Calculated properties

aqueous [Sb(C6H4O2)(OH)2]⁻ ion, seesaw, singlet, ligand bound by 2 phenolic O; ligand, in any protonation state: catecholate; B3LYP-D4/C-PCM with no outer waters; shortest bond length from Sb to the ligand's phenolic O: 2.083 Å; longest bond length from Sb to the ligand's phenolic O: 2.255 Å; minimum Sb–OH bond distance: 2.043 angstrom; longest Sb–O(hydroxo) distance: 2.095 angstrom